Calculated properties

At the r2SCAN level, Cu2TeSe3 (010) (No. 9) (11.4 Å thick film) shows a mean distance to the nearest neighbour of 2.397 Å, a distance between the film's outermost nuclei of 10.36 Å and a shortest distance between two atoms of 2.330 Å. According to PBEsol, SnGeSeTe (010) (No. 160) (8.3 Å thick film) has a mean distance to the nearest neighbour of 2.677 Å, a distance between the film's outermost nuclei of 6.449 Å and a shortest distance between two atoms of 2.579 Å. According to r2SCAN, the (10-10) surface of WCo (P63/mmc) (12.4 Å film) has a mean distance to the nearest neighbour of 2.419 Å, a distance between the film's outermost nuclei of 11.15 Å and a shortest distance between two atoms of 2.151 Å. At the PBEsol level, RbBr2Cl (010) (No. 8) (12.8 Å thick film) shows a mean distance to the nearest neighbour of 2.664 Å and a shortest distance between two atoms of 2.416 Å. At the r2SCAN level, Pt7SnSb2 (100) (No. 139) (5.9 Å thick film) shows a mean distance to the nearest neighbour of 2.662 Å, a distance between the film's outermost nuclei of 5.607 Å and a shortest distance between two atoms of 2.599 Å. According to r2SCAN, PtCu3 (311) (No. 221) (5.5 Å thick film) has a mean distance to the nearest neighbour of 2.509 Å, a distance between the film's outermost nuclei of 4.250 Å and a shortest distance between two atoms of 2.493 Å. At the PBEsol level, a thin (111)-oriented layer of Rh3Ga (~13 Å thick, outermost Ga replaced by Pt) shows a mean distance to the nearest neighbour of 2.648 Å, a height between the outermost atoms of 10.93 Å and a distance from a replaced site to the nearest atom of the rest of the film of 2.680 Å. At the HSE06 level, Cd5SSe3Te (11-20) (No. 160) (4.3 Å thick film) shows a mean distance to the nearest neighbour of 2.564 Å, a distance between the film's outermost nuclei of 3.114 Å and a shortest distance between two atoms of 2.458 Å. At the PBEsol level, a thin (010)-oriented layer of Sc6Zn5Sn (thickness ≈ 7 Å, indexed as {110} in the underlying cubic cell, Mg substituted for the outermost Sc) shows a mean distance to the nearest neighbour of 2.844 Å, a height between the outermost atoms of 5.054 Å and a distance from a replaced site to the nearest atom of the rest of the film of 2.868 Å. According to r2SCAN+rVV10, a two-dimensional structure of Sn2S3 (No. 11) (number of layers: 1) has a mean distance to the nearest neighbour of 2.560 Å, a height between the outermost atoms of 3.803 Å, a lattice constant a of 3.698 Å and a lattice constant b of 10.59 Å. At the PBEsol level, a thin (010)-oriented layer of InSn5 (thickness ≈ 14 Å, indexed as {110} in the underlying tetragonal cell, Pb substituted for the outermost Sn) shows a mean distance to the nearest neighbour of 3.192 Å, a height between the outermost atoms of 12.13 Å and a distance from a replaced site to the nearest atom of the rest of the film of 3.172 Å. According to r2SCAN, NaZrS2 (11-20) (No. 166) (9.1 Å thick film) has a mean distance to the nearest neighbour of 2.574 Å, a distance between the film's outermost nuclei of 7.589 Å and a shortest distance between two atoms of 2.434 Å. At the r2SCAN level, PdPt2Sb2 (11-20) (No. 166) (8.0 Å thick film) shows a mean distance to the nearest neighbour of 2.601 Å, a distance between the film's outermost nuclei of 6.295 Å and a shortest distance between two atoms of 2.564 Å. According to PBEsol, SmNi2Si2 (100) (No. 139) (4.0 Å thick film) has a mean distance to the nearest neighbour of 2.354 Å, a distance between the film's outermost nuclei of 2.259 Å and a shortest distance between two atoms of 2.250 Å. At the HSE06 level, the (10-10) surface of CdZn2S2Se (P63mc) (10.3 Å film) shows a mean distance to the nearest neighbour of 2.369 Å, a distance between the film's outermost nuclei of 8.784 Å and a shortest distance between two atoms of 2.210 Å. According to PBEsol, a thin (001)-oriented layer of Ra2AuO3 (thickness t ≈ 13 Å (ordered-cell indices), Ca substitution at the outermost Ra sites) has a mean distance to the nearest neighbour of 2.227 Å, a height between the outermost atoms of 10.65 Å and a distance from a replaced site to the nearest atom of the rest of the film of 2.401 Å. At the r2SCAN level, Ir4PtAl5 (110) (No. 123) (6.2 Å thick film) shows a mean distance to the nearest neighbour of 2.576 Å, a distance between the film's outermost nuclei of 4.359 Å and a shortest distance between two atoms of 2.539 Å. According to HSE06, Sr4PbSe5 (100) (No. 87) (9.8 Å thick film) has a mean distance to the nearest neighbour of 2.990 Å, a distance between the film's outermost nuclei of 8.904 Å and a shortest distance between two atoms of 2.860 Å. At the PBEsol level, Gd2CCl (11-20) (No. 166) (5.5 Å thick film) shows a mean distance to the nearest neighbour of 2.466 Å, a distance between the film's outermost nuclei of 3.789 Å and a shortest distance between two atoms of 2.292 Å. At the r2SCAN level, the (001) surface of SrIr4Ga2Ge4 (I-42m) (8.9 Å film) shows a mean distance to the nearest neighbour of 2.493 Å, a distance between the film's outermost nuclei of 8.196 Å and a shortest distance between two atoms of 2.357 Å. According to r2SCAN, Pt2Te (0001) (No. 194) (13.0 Å thick film) has a mean distance to the nearest neighbour of 2.651 Å, a distance between the film's outermost nuclei of 11.59 Å and a shortest distance between two atoms of 2.604 Å. According to r2SCAN, WTi2VO8 (100) (No. 65) (9.8 Å thick film) (remark: not the ground state) has a mean distance to the nearest neighbour of 1.882 Å, a distance between the film's outermost nuclei of 9.048 Å and a shortest distance between two atoms of 1.782 Å. At the PBEsol level, a thin (100)-oriented layer of Ti3PdAl2 (thickness ≈ 10 Å, indexed as {110} in the underlying tetragonal cell, In substituted for the outermost Al) shows a mean distance to the nearest neighbour of 2.685 Å, a height between the outermost atoms of 8.140 Å and a distance from a replaced site to the nearest atom of the rest of the film of 2.900 Å. According to r2SCAN, CoPdSb2 (10-10) (No. 164) (13.7 Å thick film) has a mean distance to the nearest neighbour of 2.557 Å, a distance between the film's outermost nuclei of 12.40 Å and a shortest distance between two atoms of 2.469 Å.